[DFT-r2SCAN] Al4Ga4ON7 (Cm), far pair: d_min(O–O) = 5.137 Å